Compound  System  Method  Remark  Result
bilayer BN (0° twist, sliding from Ab Bc to Ab Ca)  biaxial strain of +1%, stacking sequence read from the bottom up, capital letters denote anions  optB86b-vdW  not checked against measurements; sensitive to the choice of valence shells  shear domain wall energy γDW from the Frenkel-Kontorova model 0.726 eV/nm; EDW (tensile wall, FK model) 1.144 eV/nm; Frenkel–Kontorova soliton width for a tensile wall 10.45 nm
CH2C(O)CHCO(a) → CHC(O)CHCO(a) + H(a) on the Co(0001) facet  -  r2SCAN+rVV10//rev-vdW-DF2  not checked against measurements  reaction energy with each species adsorbed separately 0.56 eV